Calculated properties

- α-Al2O3, C-for-Al substitution neighboring a C-for-Al substitution, charge -2: r²SCAN (remark: leaves out electrons in basins with no nucleus) O Bader charge averaged over 2 atoms located 1.7 Å from the center of the defect -1.45 e, O Bader charge averaged over 2 atoms located 1.9 Å from the center of the defect -1.43 e, O Bader charge averaged over 2 atoms located 2.7 Å from the center of the defect -1.64 e, Al Bader charge averaged over 2 atoms located 2.8 Å from the center of the defect 2.51 e, O Bader charge averaged over 2 atoms located 3.0 Å from the center of the defect -1.64 e, O Bader charge averaged over 2 atoms located 3.2 Å from the center of the defect -1.63 e
- an intermediate of the gas-phase ligand exchange RhCl3 + Al(CH3)3 → Rh(CH3)Cl2 + Al(CH3)2Cl, singlet, with both the old and the new bonds, off the path: r2SCAN-D4//ωB97X-D3(BJ) (remark: not checked against measurements; a ground state's spin is unsure) ΔH_298 with respect to the isolated reactants -194.1 kJ mol⁻¹
- w-Al0.67Sc0.33N(0001) capacitor (Pt(111) electrodes, shorted, V = 0), 12 cation planes thick, ordered alloy with zigzag chains of the rarer cation, fcc Pt strained to fit the film, abrupt single-domain model, at the interface that the polarization points away from: r2SCAN+rVV10 (remark: not checked against measurements) d_int (last cation plane of the film to first plane of the electrode) 2.57 Å, buckling of the interfacial electrode plane 0.40 Å, areal charge density σ of the nearer electrode half from Bader analysis 0.65 e/nm², ⟨q_Bader⟩ of the film's outermost N atoms -1.82 e, furthest extent of the film's nitrogen beyond its last cation layer towards the electrode 0.50 Å
- initially bare W(110), after adsorbing 7.1 F per nm², removal of one surface atom as WF6(g), 0.85 nm² cell: rev-vdW-DF2//r2SCAN+rVV10 (remark: not checked against measurements; an upper bound) lowest-energy removal cost among the sites examined, any ligands taken off the surface 6.59 eV
- SiO2 on Si(001), Si dangling bond (backed by three Si, a model of the Pb1 centre) near the interface, 0.6 Å into the Si from interface 2, total charge 0, reaction: Si-H + H′2 → Si-H′ + HH′: RPBE (remark: one path at one site in one model; the same calculation in HSE06 missed its lab check) activation energy of the forward reaction 2.38 eV, E_TS − E_FS 2.59 eV, reaction energy -0.21 eV
- Si, Sb substitutional neighboring a B substitutional, charge 0, atom: Si with 3 Si at 2.34 to 2.35 Å and 1 Sb at 2.58 Å, 2.6 Å from the defect: HSE06 ΔSCF on r2SCAN geometries (remark: such values missed their lab check; one k-point can split like atoms by about 0.3 eV; the frozen core may make Si's shifts 10 to 20% too large) change in silicon 2p binding energy from its perfect-crystal value 0.26 eV
- SiI3OCH(CH2N(CH3)2)(CH3)* → SiI3* + dmap* on the Ni/Si-terminated NiSi(111) surface, dmap: 1-dimethylamino-2-propoxide: harmonic transition-state theory on RPBE//rev-vdW-DF2 (remark: a lower path, on which other bonds change too, may exist; it probably has a faster way to split; only an estimate, as no saddle converged) decadic logarithm of the forward rate coefficient in s⁻¹ at 200 °C -4.0, decadic logarithm of the forward rate coefficient in s⁻¹ at 300 °C -1.2, decadic logarithm of the forward rate coefficient in s⁻¹ at 400 °C 0.8, log10 of the site-normalized backward rate constant in s⁻¹ at unit coverages, 300 °C -9.7, base-10 logarithm of the reactive sticking coefficient at 300 °C -22.6
- the reaction CH2* → CH* + H* on Mo(321): harmonic transition-state theory on rev-vdW-DF2 (remark: this method missed its lab check on barriers) decadic logarithm of the forward rate coefficient in s⁻¹ at 200 °C 10.3, decadic logarithm of the forward rate coefficient in s⁻¹ at 300 °C 10.7, decadic logarithm of the forward rate coefficient in s⁻¹ at 400 °C 11.1, log10 of the site-normalized backward rate constant in s⁻¹ at unit coverages, 300 °C 4.2
- amorphous InGaZnO4 (cooled at 270 K/ps), Ga atom (neighbours O at 1.81, 1.89, 2.01 and 2.15 Å; H at 1.67 Å; nearest metal Zn at 3.11 Å; 1.67 Å from the defect) at an O vacancy holding one H (charge -1; as H on metal; the missing O was bonded to 1 In and 2 Ga; nearest metals Ga at 1.7 Å, Ga at 1.8 Å, In at 2.5 Å, Ga at 3.4 Å and Zn at 3.4 Å): r²SCAN (remark: such values missed their lab check; a learned potential made the glass; metals trap two of the electrons, and in HSE06 such forms are almost never as stable as charge +1; includes a lasting rearrangement of the glass) ⁷¹Ga C_Q -22.2 MHz, η_Q 0.19
- monoclinic ZrO2 (P21/c), In migration by the interstitial mechanism, path: the lowest for long-range travel within one plane, charge +3: HSE06 (remark: a rival form or path lies close; not checked against measurements) lowest principal value of the elastic dipole difference, saddle point minus orientation-averaged ground state (positive = expansive) 5.4 eV, intermediate principal component of the activation elastic dipole, saddle point minus orientation-averaged ground state (positive if it expands the crystal) 12.8 eV, ΔP_max, largest principal elastic dipole of the transition state after subtracting the orientation-averaged ground-state dipole (positive for dilatation of the crystal) 18.7 eV
- wurtzite-structure ZnO containing 16.7 at.% lithium and 16.7 at.% aluminum relative to total cations, stress-free, one quasi-random Zn32Li8Al8O48 cell, single domain: r2SCAN+rVV10 (remark: not checked against measurements) piezoelectric stress coefficient e33 1.32 C m⁻², piezoelectric stress coefficient e31 -0.56 C m⁻², piezoelectric stress coefficient e15 -0.50 C m⁻², effective thin-film piezoelectric coefficient e31,f -1.21 C m⁻²
- gold atom replacing selenium in a free-standing InSe monolayer: HSE06 (remark: such values missed their lab check) (-1/0) level relative to the valence band maximum 2.11 eV, (-1/0) level's depth below the conduction band minimum 0.16 eV, position of the 0/-1 defect transition level relative to E_vac -4.32 eV
- bare Ru(0001) slab, reaction [C2H2N3]H* + Ru(EtCp)2 → [C2H2N3]Ru(EtCp)* + EtCpH (Ru(EtCp)2 = bis(ethylcyclopentadienyl)ruthenium) at a full inhibitor layer of 1,2,4-triazole (bound by triazole → C2H3N3*; 3.8 per nm²), less one molecule per cell,, 1.57 nm² cell: optB88-vdW//r2SCAN+rVV10 (remark: not checked against measurements; the separated products may be too high) reaction energy to the fully separated products, referenced to the separated reactants 0.43 eV
- fluorinated monoclinic HfO2(001), with 7.6 bridging F per nm², etch step *HfF2 + HCl(g) → *HfF2-Cl + H (on 1 O) (HCl splitting its H-Cl bond), 1.06 nm² cell: rev-vdW-DF2//r2SCAN+rVV10 (remark: not checked against measurements; the surface is metastable, as it has a lower form) reaction energy with the separated reactants as the zero of energy -1.18 eV
- AlAs, Si-for-As substitution, charge -1: PBEsol isotropic on-site force constant of Si 11.8 eV/Å²
- Ga-Zn-O in the amorphous phase (Ga:Zn at. ratio 1:2), Ga atom (with a share of the trapped electrons; neighbours O at 1.89, 1.94 and 1.97 Å; nearest metal Zn at 2.36 Å; 2.51 Å from the defect) at interstitial H (charge -1; as a hydroxyl; nearest metals Ga at 2.3 Å, Ga at 2.5 Å, Ga at 2.6 Å, Zn at 3.1 Å and Zn at 3.1 Å): LAK ΔSCF on r2SCAN geometries (remark: not checked against measurements; a learned potential made the glass; metals trap two of the electrons, and in HSE06 such forms are almost never as stable as charge +1; without the cell's charged background, about 0.2 eV higher per unit of positive charge) Ga 2p core-level shift (CLS) from the mean Ga binding energy in the pristine film -0.83 eV